rev-vdW-DF2 run on MoS5 (space group Cmcm) finished: ΔH_f = -0.21 eV atom⁻¹
r²SCAN+rVV10 run on Mg2ZnO3 (space group Immm) finished: D_calc = 4.79 g/cm^3, formation energy with respect to competing phases = 23 meV atom⁻¹, atomization energy per atom = 4.86 eV atom⁻¹
r2SCAN meta-GGA run on Ta3Co5 (space group R-3m) finished: D_calc = 13.13 g/cm^3, formation energy with respect to competing phases = 65 meV atom⁻¹, atomization energy per atom = 6.03 eV atom⁻¹, DOS(E_F) = 0.74 per eV per atom
HSE06 hybrid DFT run on CaAl2Sb2O7 (space group R-3c) finished: theoretical band gap E_g = 4.39 eV
r2SCAN meta-GGA run on Hf3AuC2 (space group P6_3/mmc) finished: compression modulus = 183 GPa
r2SCAN meta-GGA run on Sr2HfO4 (space group P4_2/ncm), neutral oxygen-site vacancy, O-rich conditions finished: E_f = 6.69 eV
r2SCAN meta-GGA run on PrCuSi (space group P63/mmc) finished: D_calc = 6.21 g/cm^3, formation energy with respect to competing phases = -39 meV atom⁻¹, DOS(E_F) = 0.41 per eV per atom
r²SCAN+rVV10 run on AcBiO3 (space group P2_1/c) finished: net spin moment = 0.00 μB per atom
r²SCAN+rVV10 run on Sn5Se7(1 0 1) (space group C2/m) finished: surface energy γ = 0.32 J/m^2
r2SCAN meta-GGA run on Ag3In(PO4)2 (space group C2/m) finished: mean atomic volume = 12.6 A^3/atom
r²SCAN+rVV10 run on CaAu (space group Cmcm) finished: ΔH_f = -0.81 eV atom⁻¹
r2SCAN meta-GGA run on Hf2NiAl3(20-21) (space group P6_3/mmc) finished: surface energy γ = 1.88 J/m^2